Computed values

An O atom (bonded to 1 In and 3 Ga at 1.93 to 2.44 Å) in a-InGaZnO₄ model prepared by cooling at 270 K/ps (defect-free, quenched sample 4) was studied in r2SCAN (remark: such values missed their lab check; a learned potential made the glass), where its ¹⁷O NMR quadrupolar coupling parameter C_Q equals -3.42 MHz and its asymmetry ηQ of the quadrupole coupling tensor equals 0.66. An O atom (bonded to 4 Zn at 1.97 to 2.08 Å) in amorphous In-Ga-Zn oxide (In:Ga:Zn = 1:1:4) (defect-free, quenched sample 1) was studied in r2SCAN with semicore states (remark: such values missed their lab check; a learned potential made the glass), where its ¹⁷O NMR quadrupolar coupling parameter C_Q equals -2.49 MHz.